First-principles data

Calculations on ZrW2Si2 [P4/mbm] with PET-OMAD-S (machine-learned potential) yield an enthalpy of formation of -0.34 eV atom⁻¹.
With rVV10, we obtain for trigonal PbSnSi2Se6 [P312, #149] an enthalpy of formation of -0.38 eV atom⁻¹.
Calculations on L12 PtMn3 [Pm-3m, #221] with HSE06 hybrid DFT yield a lowest q = 0 optical phonon frequency ν_opt (minus sign if imaginary) of 116.8 cm^-1.
With PET-OMat-S (machine-learned potential), we obtain for rhombohedral GaIr3Lu2 [R-3m, #166] an enthalpy of formation of -0.88 eV atom⁻¹.
With HISS+SOC, we obtain for monoclinic LaN2 [C2/c, #15] a V/N of 14.8 Å^3/atom.
Calculations on SiAs [I4mm] with GGA-PBEsol yield a ρ(300 K) of 5.2 μΩ·cm.
Calculations on Lu3AsS2 [P-3m1] with HSE06 hybrid DFT yield a calculated band gap of 0.00 eV.
With PET-OMat-S (machine-learned potential), we obtain for tetragonal Cr2SrC2 [I4/mmm, #139] (-0.5% biaxial strain in the (001) plane) a V/N of 14.2 Å^3/atom.
With GGA-PBEsol, we obtain for orthorhombic AlSrSi [Cmcm, #63] (on the lattice of CaAlSi) a dimensionless electron–phonon coupling λel-ph of 0.459 and an electron mean free path λ (300 K) of 5.598 nm.
With HSE06 hybrid DFT, we obtain for tetragonal ZnCuAgSiSe4 [I-4, #82] (+1% biaxial strain in the (100) plane) a calculated minimum direct band gap of 1.412 eV, an E(ε) − E(0) of 0.985 meV atom⁻¹ and a mean biaxial stress (tension positive) of 0.677 GPa.
With r2SCAN meta-GGA, we obtain for rhombohedral AlGa4N2As3 [R3m, #160] (+1% biaxial strain in the (0001) plane) a V/N of 18.2 Å^3/atom.
With TASK, we obtain for monoclinic ordered Ba0.75Sr0.25C2 [C2, #5] a CBM effective mass of 0.57 m_0.